Computed values

We ran GFN1-xTB (tight binding) on GeSiSn (#8) ((100) biaxial strain, ε = -0.8%) and found that its frequency of the lowest Γ-point optical mode (negative values denote imaginary frequencies) is 41.46 cm⁻¹. We ran DFT (LDA) on BiCuSeO (P4/nmm) and found that its frequency of the lowest Γ-point optical mode (negative values denote imaginary frequencies) is 49.53 cm⁻¹. We ran RPBE on Li<sub>2</sub>O<sub>2</sub>Pd (#71) ((100) biaxial strain, ε = +2%) and found that its frequency of the lowest Γ-point optical mode (negative values denote imaginary frequencies) is 224.6 cm⁻¹. When MgScAlO4 (R3m) is calculated with rigid-ion Morse (force field), the frequency of the lowest Γ-point optical mode (negative values denote imaginary frequencies) is 149.4 cm⁻¹. When Co<sub>3</sub>Cu (#123) is calculated with MACE-MPA-0 (machine-learned potential), the frequency of the lowest Γ-point optical mode (negative values denote imaginary frequencies) is 134.8 cm⁻¹. We ran DFT-PBEsol on Ba2CaWO6 (I4/m) (+2.4% biaxial strain in the (110) plane, other dimensions held) and found that its frequency of the lowest Γ-point optical mode (negative values denote imaginary frequencies) is 25.33 cm⁻¹, its direction-averaged optical dielectric constant is 4.529 and its long-wavelength refractive index n<sub>∞</sub> averaged over polarisation directions is 2.128. We ran DFT-PBEsol on CoCrRuSi (#216) and found that its frequency of the lowest Γ-point optical mode (negative values denote imaginary frequencies) is 218.5 cm⁻¹. We ran EAM (force field) on hcp Co and found that its frequency of the lowest Γ-point optical mode (negative values denote imaginary frequencies) is 131.2 cm⁻¹. We ran DFT-r2SCAN on CdI<sub>3</sub>K (#221) (at 4 GPa) and found that its frequency of the lowest Γ-point optical mode (negative values denote imaginary frequencies) is 13.70 cm⁻¹. We ran DFT-PBEsol on SnSi2Ge3 (I-4m2) (+1.5% biaxial strain in the (001) plane, other dimensions held) and found that its frequency of the lowest Γ-point optical mode (negative values denote imaginary frequencies) is 62.34 cm⁻¹. When Ga<sub>4</sub>O<sub>10</sub>SiSn (#38) is calculated with SevenNet-0+D3(BJ) (machine-learned potential), the frequency of the lowest Γ-point optical mode (negative values denote imaginary frequencies) is 78.37 cm⁻¹. We ran DFT-r2SCAN on chalcopyrite CuGaSe2 (I-42d) (at 3 GPa) and found that its frequency of the lowest Γ-point optical mode (negative values denote imaginary frequencies) is 62.13 cm⁻¹. When B<sub>3</sub>GaP<sub>4</sub> (#215) is calculated with GFN1-xTB (tight binding), the frequency of the lowest Γ-point optical mode (negative values denote imaginary frequencies) is 132.4 cm⁻¹. When O<sub>4</sub>SiSn (#82) is calculated with PET-MAD-S 1.6 (machine-learned potential), the frequency of the lowest Γ-point optical mode (negative values denote imaginary frequencies) is 123.8 cm⁻¹. We ran DFT-PBEsol on ScInN2 (R-3m) (+2.4% biaxial strain in the (0001) plane) and found that its frequency of the lowest Γ-point optical mode (negative values denote imaginary frequencies) is 124.2 cm⁻¹. When wurtzite SeZn is calculated with Stillinger-Weber (force field), the frequency of the lowest Γ-point optical mode (negative values denote imaginary frequencies) is 77.07 cm⁻¹.